* (NH4)2K10NaZn6RhF28 (P1): the Bethe-Salpeter equation (on r2SCAN's bands) BSE binding energy of the lowest singlet exciton 4.368 eV, energy of the first non-dark singlet exciton relative to the lowest singlet 3858 meV, singlet–triplet energy gap ΔE_ST 573.1 meV
* Si3O6At (C2/m): the Bethe-Salpeter equation (on r2SCAN's bands) BSE binding energy of the lowest singlet exciton 2.465 eV, E(first bright exciton) − E(S_1) 1901 meV, energy of the first non-dark singlet exciton relative to the lowest singlet 222 meV, first bright exciton's total oscillator strength 0.25 per nm³, oscillator strength of the first bright exciton along its strongest polarization direction 0.7 per nm³, singlet–triplet energy gap ΔE_ST 593.0 meV
* Ca5IBr4F5 (P4/n): the Bethe-Salpeter equation (on r2SCAN's bands) BSE binding energy of the lowest singlet exciton 0.921 eV, energy of the first non-dark singlet exciton relative to the lowest singlet 64 meV, singlet–triplet energy gap ΔE_ST 226.5 meV
* TmTl3F6 (P21/c): the Bethe-Salpeter equation (on r2SCAN's bands) BSE binding energy of the lowest singlet exciton 0.963 eV, singlet–triplet energy gap ΔE_ST 741.6 meV, oscillator strength of the first bright exciton along its strongest polarization direction 16.1 per nm³, first bright exciton's total oscillator strength 5.38 per nm³, energy of the first non-dark singlet exciton relative to the lowest singlet 128 meV, E(first bright exciton) − E(S_1) 128 meV
* ErBO3 (P-1): the Bethe-Salpeter equation (on r2SCAN's bands) BSE binding energy of the lowest singlet exciton 0.996 eV, singlet–triplet energy gap ΔE_ST 72.4 meV, oscillator strength of the first bright exciton along its strongest polarization direction 0.5 per nm³, first bright exciton's total oscillator strength 0.17 per nm³, energy of the first non-dark singlet exciton relative to the lowest singlet 185 meV, E(first bright exciton) − E(S_1) 185 meV
* Be3HgF6 (R3m), gap: G0W0: the Bethe-Salpeter equation (on r2SCAN's bands) BSE binding energy of the lowest singlet exciton 1.936 eV, E(first bright exciton) − E(S_1) 0.000 meV, energy of the first non-dark singlet exciton relative to the lowest singlet 0.000 meV, first bright exciton's total oscillator strength 0.29 per nm³, oscillator strength of the first bright exciton along its strongest polarization direction 0.4 per nm³, singlet–triplet energy gap ΔE_ST 1031.8 meV
* CaB2O4-I: the Bethe-Salpeter equation (on r2SCAN's bands) BSE binding energy of the lowest singlet exciton 1.302 eV, E(first bright exciton) − E(S_1) 483 meV, energy of the first non-dark singlet exciton relative to the lowest singlet 0.000 meV, first bright exciton's total oscillator strength 1.15 per nm³, oscillator strength of the first bright exciton along its strongest polarization direction 3.5 per nm³, singlet–triplet energy gap ΔE_ST 171.8 meV
* BiLiO2 (P21/c), gap: G0W0: the Bethe-Salpeter equation (on r2SCAN's bands) BSE binding energy of the lowest singlet exciton 0.312 eV, E(first bright exciton) − E(S_1) 5 meV, energy of the first non-dark singlet exciton relative to the lowest singlet 5 meV, first bright exciton's total oscillator strength 1.35 per nm³, oscillator strength of the first bright exciton along its strongest polarization direction 4.1 per nm³, singlet–triplet energy gap ΔE_ST 106.1 meV
* Mg4NO8H5F2 (P1): the Bethe-Salpeter equation (on r2SCAN's bands) BSE binding energy of the lowest singlet exciton 4.641 eV, energy of the first non-dark singlet exciton relative to the lowest singlet 2927 meV, singlet–triplet energy gap ΔE_ST 460.0 meV
* BaSbO3 (Fm-3m), gap: G0W0: the Bethe-Salpeter equation (on r2SCAN's bands) BSE binding energy of the lowest singlet exciton 0.209 eV, energy of the first bright exciton relative to the lowest singlet 0.000 meV, energy of the first non-dark singlet exciton relative to the lowest singlet 0.000 meV, first bright exciton's total oscillator strength 4.93 per nm³, oscillator strength of the first bright exciton along its strongest polarization direction 4.9 per nm³
* CdTiSiO5 (C2/c): the Bethe-Salpeter equation (on r2SCAN's bands) BSE binding energy of the lowest singlet exciton 0.715 eV, E(first bright exciton) − E(S_1) 16 meV, energy of the first non-dark singlet exciton relative to the lowest singlet 16 meV, first bright exciton's total oscillator strength 1.59 per nm³, oscillator strength of the first bright exciton along its strongest polarization direction 4.8 per nm³, singlet–triplet energy gap ΔE_ST 167.7 meV
* PdBaP2O7 (Pnma): the Bethe-Salpeter equation (on r2SCAN's bands) BSE binding energy of the lowest singlet exciton 1.536 eV, energy of the first non-dark singlet exciton relative to the lowest singlet 1273 meV, singlet–triplet energy gap ΔE_ST 635.9 meV
* Li2MgNb4O8 (R-3m), gap: G0W0: the Bethe-Salpeter equation (on r2SCAN's bands) BSE binding energy of the lowest singlet exciton 0.218 eV, energy of the first bright exciton relative to the lowest singlet 0.000 meV, energy of the first non-dark singlet exciton relative to the lowest singlet 0.000 meV, first bright exciton's total oscillator strength 1.83 per nm³, oscillator strength of the first bright exciton along its strongest polarization direction 2.7 per nm³
* NaZnMoO5H (Pnma): the Bethe-Salpeter equation (on r2SCAN's bands) BSE binding energy of the lowest singlet exciton 1.331 eV, singlet–triplet energy gap ΔE_ST 375.2 meV, oscillator strength of the first bright exciton along its strongest polarization direction 0.5 per nm³, first bright exciton's total oscillator strength 0.16 per nm³, energy of the first non-dark singlet exciton relative to the lowest singlet 0.000 meV, E(first bright exciton) − E(S_1) 355 meV
* FeLiK3H6 (R-3c): the Bethe-Salpeter equation (on r2SCAN's bands) BSE binding energy of the lowest singlet exciton 1.879 eV, E(first bright exciton) − E(S_1) 1277 meV, energy of the first non-dark singlet exciton relative to the lowest singlet 1277 meV, first bright exciton's total oscillator strength 0.22 per nm³, oscillator strength of the first bright exciton along its strongest polarization direction 0.7 per nm³, singlet–triplet energy gap ΔE_ST 497.9 meV
* N6H24Zn6RhF21 (R-3): the Bethe-Salpeter equation (on r2SCAN's bands) BSE binding energy of the lowest singlet exciton 4.040 eV, energy of the first non-dark singlet exciton relative to the lowest singlet 3451 meV, singlet–triplet energy gap ΔE_ST 589.2 meV